HSE06 gives Zn2SnSiAs4 [I-4] a net moment of 0.00 μB/atom. HSE06+D3 gives AuS<sub>3</sub>O<sub>9</sub>F<sub>3</sub> [No. 14] an energy of formation of -1.21 eV/atom.